Computed values

CH$_3$C(CH)C(CH$_2$)CH$_3$ adsorbed on the Ru(10$\bar{1}$1) surface was studied in rev-vdW-DF2, where its shortest C-Ru distance (adsorbate C, surface Ru) equals 2.04 Å, its shortest H-Ru distance (adsorbate H, surface Ru) equals 1.98 Å, its length of the longest C-H bond within the adsorbed species equals 1.15 Å and its d$_{max}$(C-C) within the adsorbate equals 1.51 Å.